First-principles data

GaB4N3P2 (Imm2, #44) | GFN1-xTB (tight binding) (remark: without LO-TO splitting) | top zone-centre optical mode 936 cm⁻¹